DFT results

Crystal, Case, Method, Quadrupole coupling constant CQ(²⁷Al) [MHz], ∫(ρ↑ − ρ↓) dV over the atom's Voronoi cell [electrons]
aluminium nitride, "manganese-for-aluminum substitution (MnAl), charge -1, spin 5/2, about C3v symmetry, nucleus: Al with 4 N at 1.84 to 1.91 Å, 3.12 Å from the atom with the most spin, mean of 6 alike", DD-PBE0 on HSE06 geometries, -4.60, 0.012